Simulation summary

[r²SCAN] La₅Pb₃S in P6₃/mcm: site moments (Pb) = -0.04 μB
[r²SCAN] Hf₃V₃N in Fd3̄m: site moments (Hf) = -0.03 μB
[r2SCAN+rVV10] C₁₀H₁₄Cd₂Cl₄CuN₄O₈ in P1̄: site moments (Cu) = 0.69 μB
[r2SCAN+U] SrCuPdF₆ in C2: site moments (Cu) = 0.82 μB, site moments (Pd) = 1.42 μB
[r²SCAN] Hf₂MnZn in P4/mmm: site moments (Hf) = -0.38 μB, site moments (Mn) = 3.20 μB, site moments (Zn) = -0.04 μB
[r2SCAN+rVV10] Rb₃ScCr₂Se₆ in C2/m: site moments (Cr) = 2.98 μB
[r²SCAN] YSc₂ZnC in P4/mmm: site moments (Y) = 0.06 μB, site moments (Sc) = 0.04 μB, site moments (Zn) = 0.11 μB
[r²SCAN] Ba₃Gd₂IrO₉ in P3̄m1: site moments (Gd) = 6.78 μB, site moments (Ir) = -1.17 μB
[r²SCAN] Zr₃TiCo₈ in R3m: site moments (Ti) = -0.75 μB
[r²SCAN] Fe₃PtO in Pm3̄m: site moments (Fe) = 3.05 μB, site moments (Pt) = 0.46 μB, site moments (O) = 0.20 μB
[r²SCAN] MnNi₆Al in P4/mmm: site moments (Mn) = 3.53 μB, site moments (Al) = -0.04 μB
[r²SCAN] CuPtCrO6 in P-31c: site moments (Cu) = 0.87 μB, site moments (Pt) = 0.25 μB, site moments (Cr) = -1.46 μB, site moments (O) = 0.25 μB
[r2SCAN+U] Sr₃Ni₂CmO₈ in Amm2: site moments (Cm) = 6.41 μB
[r²SCAN] La₃AlTiS₇ in P6₃: site moments (La) = 0.05 μB, site moments (Ti) = 1.22 μB
[r2SCAN+U] Am₂TiO₄ in I4/mmm: site moments (Am) = 5.93 μB, site moments (Ti) = 0.34 μB
[r²SCAN] Rb3Y3PuO8 in R-3m: site moments (Pu) = 3.56 μB
[r²SCAN] Ba₃Lu₂TcO₉ in P3̄m1: site moments (Tc) = 0.55 μB
[r²SCAN] NaPuMoO4(SeO4) in I-4: site moments (Pu) = 4.43 μB
[r²SCAN] FeNi₉Cu₂ in P4/mmm: site moments (Fe) = 3.14 μB
[r2SCAN+U] Ba3Ti2TaO9 in P-3m1: site moments (Ti) = 0.35 μB, site moments (Ta) = 0.05 μB
[r²SCAN] La₂IrPd₃As₄ in P4̄m2: site moments (Ir) = 0.19 μB
[r2SCAN+rVV10] ZnNiMnTe₃ in P2₁/m: site moments (Ni) = -0.49 μB, site moments (Mn) = 4.05 μB
[r2SCAN+rVV10] Tl2GdP2S7 in C2/m: site moments (Gd) = 6.98 μB
[r2SCAN+U+rVV10] CsAgMnCl₆ in P312: site moments (Ag) = -0.53 μB, site moments (Mn) = 4.29 μB, site moments (Cl) = -0.15 μB
[r²SCAN] GdFeCoSi₂ in I4̄m2: site moments (Gd) = 7.11 μB, site moments (Fe) = -0.98 μB, site moments (Co) = 0.63 μB
[r²SCAN] EuRh₆Si₄ in P6̄m2: site moments (Eu) = 6.63 μB
[r2SCAN+U] SrNiCoF₆ in P3̄1c: site moments (Ni) = 1.75 μB, site moments (Co) = 2.65 μB, site moments (F) = 0.06 μB
[r2SCAN+rVV10] C14H10CuN6O4 in Cc: site moments (Cu) = 0.69 μB
[r2SCAN+rVV10] Na2NbI6 in R-3: site moments (Nb) = 0.80 μB
[r2SCAN+U] Ag₂PbPuBr₈ in P1̄: site moments (Pu) = 4.12 μB
[r²SCAN] V₂MoFe in Fm3̄m: site moments (V) = -1.04 μB, site moments (Mo) = 0.51 μB, site moments (Fe) = 2.47 μB
[r²SCAN] Mn₂NiPt₉ in P4/mmm: site moments (Mn) = 4.07 μB, site moments (Ni) = 1.01 μB